{"formula": "Al-doped 4H-SiC (10^20.3 cm⁻³) grown at 2200 °C with an anion share of 1", "xc": "VASP (PBEsol with hybrid band edges)", "log10 p (cm^-3)": 17.96, "decimal logarithm of the compensation charge density in cm⁻³": 18.11, "supersaturation Δμ [eV]": -0.0450}
{"formula": "Be-doped (10^19.5 cm⁻³) GaAs alloyed with 50% GaSb and grown at 550 °C with an anion share of 0.3", "xc": "Our DFT code (r2SCAN)", "log10 p (cm^-3)": 19.50, "supersaturation Δμ [eV]": -0.190}
{"formula": "ZnTe, doped with 10^18.02 cm⁻³ Cu, grown at 720 °C with anion share 1", "xc": "Our DFT code (r2SCAN)", "log10 p (cm^-3)": 18.80, "acceptor ionization energy [eV]": 0.0873, "decimal logarithm of the compensation charge density in cm⁻³": 12.36, "supersaturation Δμ [eV]": -0.853}
{"formula": "Ge, doped with 10^20.02 cm⁻³ Ga, grown at 750 °C", "xc": "Our DFT code (r2SCAN)", "log10 p (cm^-3)": 20.02, "log10 concentration at the solubility limit (at./cm³)": 20.85, "supersaturation Δμ [eV]": -0.594}
{"formula": "Ge with 50% Si, doped with 10^18.7 cm⁻³ Ga, grown at 900 °C", "xc": "VASP (PBEsol)", "log10 p (cm^-3)": 18.73, "supersaturation Δμ [eV]": -0.684}
{"formula": "As-doped ZnTe (10^17.5 cm⁻³) grown at 920 °C with an anion share of 0.38", "xc": "VASP (PBEsol with hybrid band edges)", "log10 p (cm^-3)": 17.44, "decimal logarithm of the compensation charge density in cm⁻³": 14.36, "supersaturation Δμ [eV]": -0.828}
{"formula": "MoSe2, doped with 10^18.5 cm⁻³ As, grown at 650 °C with anion share 0.3", "xc": "VASP (PBEsol)", "log10 p (cm^-3)": 18.09, "acceptor ionization energy [eV]": 0.0894, "log10 concentration at the solubility limit (at./cm³)": 19.04, "supersaturation Δμ [eV]": -0.135}
{"formula": "Nb-doped WS2 (10^20.32 cm⁻³) grown at 1100 °C with an anion share of 0.85", "xc": "Our DFT code (r2SCAN)", "log10 p (cm^-3)": 20.32, "acceptor ionization energy [eV]": 0.110, "log10 concentration at the solubility limit (at./cm³)": 20.87, "supersaturation Δμ [eV]": -0.401}